r2SCAN+rVV10 predicts that Zn2P2Se6 (space group P-31c) has an atomic volume of 22.8 Å^3/atom.
a calculation of effective masses (r2SCAN on HSE06's structure, without spin-orbit coupling) gives dimagnesium silicate (Mg$_{2}$SiO$_{4}$) (space group No. 139) a minimum eigenvalue of the hole effective-mass tensor of 0.81 m_e, a hole effective mass in the heaviest direction of 1.81 m_e, a splitting between the top two valence bands at the VBM of 0.29 eV, a smallest r²SCAN direct gap between the first and second conduction bands near the band edge of 2.93 eV and a smallest separation ΔE$_{min}$ to the next band for near-edge hole states of 0.22 eV.
r2SCAN+rVV10 predicts that lead monoxide (PbO) (space group No. 31) has a total magnetic moment per atom of 0.00 Bohr magnetons per atom.
r2SCAN predicts that ScCuP$_{2}$ (space group No. 11) has a ΔH$_{f}$ of -0.89 eV per atom.
r2SCAN predicts that NaCaHF$_{2}$ (space group No. 166) has a total magnetic moment per atom of 0.00 Bohr magnetons per atom.
r2SCAN+U+rVV10 predicts that MnBr2 (space group P-3m1) has a highest magnetic moment on any atom of 4.57 μ_B, a μ_0M_s of 0.00 T and a lowest energy among non-FM spin configurations, referenced to FM of -1 meV per magnetic atom. In the lab, it shows an ordered moment of 5 μB (CdI2 type, for Mn).
rev-vdW-DF2 predicts that Lu2O2IBr (space group P4/nmm) has a mass per unit volume of 7.70 g/cm³ and an energy relative to competing phases of 14 meV/atom.
r2SCAN gives RhH (space group F-43m) a ΔH$_{f}$ of 0.07 eV per atom.
r2SCAN+D4 gives CeBiO$_{3}$(IO$_{3}$) (space group No. 29) an atomic volume of 14.2 Å^3/atom.
r2SCAN+rVV10 with independent particles and r2SCAN+rVV10's gap, where absorption reaches 1 per μm predicts that 3R-gallium(II) selenide has an optical absorption edge taken at α = 1 μm⁻¹ of 1.84 eV.
the Bethe-Salpeter equation for an X-ray absorption spectrum (on r2SCAN's bands) predicts that prussic acid (HCN) (space group No. 44) has a N K-edge XANES first-peak cross section (BSE) of 10.502 Mb.
rev-vdW-DF2 gives BiBr (space group C2/m) an interchain binding energy of 227 meV/Å.